Calculated properties

[DFT-PBEsol] WTi (I4/mmm), tantalum substitutional on titanium (TaTi) (14-fold site), 1 out of 16: substitutional energy = -0.03 eV
[WC] wurtzite InN (P63mc), F substituting for N, 1 in 18 (remark: doubtful: it includes the strain energy of another functional's geometry): substitutional energy = -1.70 eV
[r2SCAN+SOC] cubic Laves phase Co₂Ti, barium substitutional on titanium (BaTi), 1 out of 8: substitutional energy = 4.33 eV
[DFT-PBEsol] ZnPt₅As (P4/mmm), aluminum substitutional on arsenic (AlAs), 1 out of 4: substitutional energy = -0.73 eV
[BEEF-vdW] AgSc₅S₈ (I-4m2), phosphorus substitutional on sulfur (PS) (next to 4 Sc), 1 out of 16 (remark: doubtful: it includes the strain energy of another functional's geometry): substitutional energy = 3.02 eV
[DFT-r2SCAN] Ruddlesden-Popper SnBa₂O₄, carbon substitutional on oxygen (CO) (next to 1 Sn), 1 out of 20: substitutional energy = 7.80 eV
[DFT-PBEsol] Ga₄InP₄As (Imm2), germanium substitutional on gallium (GeGa) (site 3 of 4), 1 out of 12: substitutional energy = 1.46 eV
[PET-OMAD-S (machine-learned potential)] SnTiZr₂S₈ (P2/m), arsenic substitutional on sulfur (AsS) (site 2 of 4), 1 out of 16 (remark: doubtful: it includes the strain energy of another functional's geometry): substitutional energy = 2.60 eV
[PBEsol+D3(BJ)] As₂SSe₂ (C2/m), cadmium substitutional on arsenic (CdAs) (6-fold site), 1 out of 12 (remark: doubtful: it includes the strain energy of another functional's geometry): substitutional energy = -0.14 eV
[DFT (LDA)] MgGa2 (I4/mmm), Al substituting for Mg, 1 in 9 (remark: doubtful: it includes the strain energy of another functional's geometry): substitutional energy = 0.35 eV
[DFT-r2SCAN] In7P2As4Sb (Cm), Pb substituting for In (site 7 of 7), 1 in 21 (remark: doubtful): substitutional energy = 1.31 eV
[DFT-r2SCAN] chalcopyrite ZnGeAs₂ (I-42d), iridium substitutional on zinc (IrZn), 1 out of 8 (remark: doubtful): substitutional energy = 1.45 eV
[DFT-PBEsol] BaSiP2O8 (C2/m), Br substituting for O (4-fold site), 1 in 24 (remark: doubtful: two programs disagree under PBEsol): substitutional energy = 4.96 eV
[AM05] Zn₂SrP₂ (P-3m1), copper substitutional on zinc (CuZn), 1 out of 12 (remark: doubtful: it includes the strain energy of another functional's geometry): substitutional energy = 0.72 eV
[DFT-HSE06] MgCN₂ (I-42d), boron substitutional on carbon (BC), 1 out of 8: substitutional energy = 1.18 eV
[r2SCAN+SOC] SnAl₄Au₃Y₂ (C222), zinc substitutional on aluminum (ZnAl) (site 1 of 3), 1 out of 12 (remark: doubtful: it includes the strain energy of another functional's geometry): substitutional energy = 0.68 eV